Simulation summary

According to GGA-PBE, Co₁₂GeLa₄ [#229] has a volume of 16 Å³/atom.